| formula | space group | case | method | result |
|---|---|---|---|---|
| NiRuSi₂(001) surface | P2₁, monoclinic | 13.7 Å film | DFT-PBEsol | mean distance to the nearest neighbour 2.357 Å; distance between the film's outermost nuclei 12.10 Å; shortest distance between two atoms 2.326 Å |
| Rh | Fm-3m | (111) surface, 10.9 Å film | DFT-r2SCAN | mean distance to the nearest neighbour 2.661 Å; distance between the film's outermost nuclei 8.697 Å; shortest distance between two atoms 2.654 Å |
| 1T-TaS₂ | - | nanosheet, 1 layer | PBE+D3(BJ) | mean distance to the nearest neighbour 2.471 Å; height between the outermost atoms 3.086 Å; lattice constant a 3.343 Å |
| CoFe₃(010) surface | Cmmm, orthorhombic | 5.9 Å film | DFT-PBEsol | mean distance to the nearest neighbour 2.394 Å; distance between the film's outermost nuclei 3.995 Å; shortest distance between two atoms 2.345 Å |
| hcp Pd | P63/mmc | (10-10) surface, 18.8 Å film | DFT-PBEsol | mean distance to the nearest neighbour 2.694 Å; distance between the film's outermost nuclei 16.91 Å; shortest distance between two atoms 2.665 Å |
| IrPtSi2 | Pmc21 | (010) surface, 18.2 Å film | DFT-PBE | mean distance to the nearest neighbour 2.403 Å; distance between the film's outermost nuclei 17.00 Å; shortest distance between two atoms 2.351 Å |
| ordered AlSe₀.₅S₀.₅(100) surface | Pmn2₁, orthorhombic | 9.4 Å film | DFT-PBE | mean distance to the nearest neighbour 2.309 Å; distance between the film's outermost nuclei 8.121 Å; shortest distance between two atoms 2.171 Å |
| ZrNiP₂(100) surface | P4/nmm, tetragonal | 3.6 Å film | DFT-PBE | mean distance to the nearest neighbour 2.298 Å; distance between the film's outermost nuclei 2.289 Å; shortest distance between two atoms 2.134 Å |
| WMo2 | P-3m1 | (0001) surface, 5.4 Å film | DFT-r2SCAN | mean distance to the nearest neighbour 2.532 Å; distance between the film's outermost nuclei 4.014 Å; shortest distance between two atoms 2.521 Å |
| Al₂GaAs₃ | - | thin film exposing the (010) face, about 12 Å thick ({110} on the underlying cubic axes), with P for the outermost As | DFT-PBE | mean distance to the nearest neighbour 2.424 Å; height between the outermost atoms 10.32 Å; distance from a replaced site to the nearest atom of the rest of the film 2.374 Å |
| ordered MoSe₁.₅Te₀.₅ | - | nanosheet | DFT-PBEsol | mean distance to the nearest neighbour 2.546 Å; height between the outermost atoms 3.548 Å; lattice constant a 3.324 Å; lattice constant b 5.745 Å; mean distance from Se to its 3 nearest neighbours 2.519 Å |
| Al₂NiCo(110) surface | P4/mmm, tetragonal | 4.1 Å film | DFT-PBE | mean distance to the nearest neighbour 2.473 Å; distance between the film's outermost nuclei 2.188 Å; shortest distance between two atoms 2.469 Å |
| TiZrGe₂Si₂(100) surface | C2, monoclinic | 4.4 Å film | DFT-PBE | mean distance to the nearest neighbour 2.507 Å; distance between the film's outermost nuclei 4.019 Å; shortest distance between two atoms 2.446 Å |
| MnP-type PtGe | Pnma | (001) surface, 12.2 Å film | DFT-PBEsol | mean distance to the nearest neighbour 2.483 Å; distance between the film's outermost nuclei 11.30 Å; shortest distance between two atoms 2.445 Å |
| monoclinic AlGaO₃(110) surface | C2/m, monoclinic | 11.6 Å film | DFT-PBEsol | mean distance to the nearest neighbour 1.779 Å; distance between the film's outermost nuclei 10.92 Å; shortest distance between two atoms 1.672 Å |
| NiPtGeSi(010) surface | Pmc2₁, orthorhombic | 11.8 Å film | DFT-PBEsol | mean distance to the nearest neighbour 2.338 Å; distance between the film's outermost nuclei 10.27 Å; shortest distance between two atoms 2.302 Å |
| Al₂GaAs₂Sb(112̄0) surface | P3m1, trigonal | 6.2 Å film | DFT-PBEsol | mean distance to the nearest neighbour 2.488 Å; distance between the film's outermost nuclei 4.965 Å; shortest distance between two atoms 2.436 Å |
| ordered Sc₀.₅In₀.₅N(101̄0) surface | R3̄m, rhombohedral | 3.8 Å film | DFT-PBEsol | mean distance to the nearest neighbour 2.124 Å; distance between the film's outermost nuclei 2.377 Å; shortest distance between two atoms 2.053 Å |
| Ni₂SrGe₂(100) surface | I4/mmm, tetragonal | 4.1 Å film | DFT-PBEsol | mean distance to the nearest neighbour 2.430 Å; distance between the film's outermost nuclei 2.384 Å; shortest distance between two atoms 2.320 Å |
| BiNbLi₂O₆(112̄0) surface | R3̄, rhombohedral | 10.4 Å film | DFT-PBEsol | mean distance to the nearest neighbour 1.949 Å; distance between the film's outermost nuclei 9.725 Å; shortest distance between two atoms 1.770 Å |
| PbGeS₃ | P2₁/c, monoclinic | nanosheet, 1 layer | rev-vdW-DF2 | mean distance to the nearest neighbour 2.335 Å; height between the outermost atoms 7.314 Å; lattice constant a 6.876 Å; lattice constant b 10.35 Å |
| L11 NiCu | R-3m | (11-20) surface, 3.7 Å film | DFT-PBEsol | mean distance to the nearest neighbour 2.368 Å; distance between the film's outermost nuclei 2.426 Å; shortest distance between two atoms 2.252 Å |
| In₂S₃(112̄0) surface | R3̄, rhombohedral | 12.9 Å film | DFT (LDA) | mean distance to the nearest neighbour 2.477 Å; distance between the film's outermost nuclei 12.73 Å; shortest distance between two atoms 2.354 Å |
| ordered W₀.₅Mo₀.₅Se₂ | Pmmn, orthorhombic | nanosheet, 2 layers | rev-vdW-DF2 | mean distance to the nearest neighbour 2.538 Å; height between the outermost atoms 9.921 Å; mean spacing of the layers 6.564 Å |
| Na2CdSnS4 | I-42m | (001) surface, 6.6 Å film | DFT-PBEsol | mean distance to the nearest neighbour 2.529 Å; distance between the film's outermost nuclei 6.694 Å; shortest distance between two atoms 2.341 Å |
| FeSi-type SnRh(001) surface | - | 5.1 Å film | DFT-PBEsol | mean distance to the nearest neighbour 2.629 Å; distance between the film's outermost nuclei 3.439 Å; shortest distance between two atoms 2.591 Å |
| 2H-CdI₂ | - | nanosheet, 2 layers | PBE+D3(BJ) | mean distance to the nearest neighbour 3.002 Å; height between the outermost atoms 10.33 Å; mean spacing of the layers 6.854 Å |
| CoFeB(110) surface | Fmmm, orthorhombic | 5.4 Å film | DFT-PBE | mean distance to the nearest neighbour 2.043 Å; distance between the film's outermost nuclei 4.702 Å; shortest distance between two atoms 1.964 Å |
| Ag₂S(010) surface | Cmcm, orthorhombic | 3.5 Å film | DFT-r2SCAN | mean distance to the nearest neighbour 2.391 Å; distance between the film's outermost nuclei 2.942 Å; shortest distance between two atoms 2.365 Å |
| BiBaNa(101̄0) surface | P6̄2m, hexagonal | 22.3 Å film | DFT-PBEsol | mean distance to the nearest neighbour 3.352 Å; distance between the film's outermost nuclei 20.87 Å; shortest distance between two atoms 3.202 Å |
| GaAuTe₂(112̄0) surface | R3m, rhombohedral | 9.1 Å film | DFT-PBE | mean distance to the nearest neighbour 2.649 Å; distance between the film's outermost nuclei 8.101 Å; shortest distance between two atoms 2.615 Å |
| AlRu | - | thin film exposing the (110) face, about 8 Å thick, with Ta for the outermost Al | DFT-PBE | mean distance to the nearest neighbour 2.601 Å; height between the outermost atoms 6.538 Å; distance from a replaced site to the nearest atom of the rest of the film 2.601 Å |